First-principles data

formula  space group  system  theory  remark  defect formation enthalpy ΔH_f [eV]
LiF₂H  R3̄m, rhombohedral  neutral vacant fluorine site, 32-atom cell, chemical potentials of the pure elements  HSE06  doubtful: it includes the strain energy of another functional's geometry  6.5
Al₈Sc₃La  P3m1, trigonal  neutral lanthanum antisite on the scandium site (next to 12 Al, 3 La and 1 Sc), 36-atom cell, chemical potentials of the pure elements  r2SCAN  -  0.0